DFT results

hBN with C on B(-2,0) B(0,0) B(0,1) N(-1,-1) N(0,-1) N(0,0) was studied in r2SCAN Berry phase and orbital centroids, where its dipole moment change on excitation equals 20.8 D.